Simulation summary

crystal; space group; system; method; result
1T-PtSe2; P-3m1; -3% biaxial strain in the (0001) plane; PBE+D3(BJ); perpendicular strain ε_⊥ along the (0001) normal 4.710 %
zirconium molybdenum cobalt silicide (ZrMoCoSi₂); I4̄m2; -; MACE-MPA-0 (machine-learned potential); incompressibility 177 GPa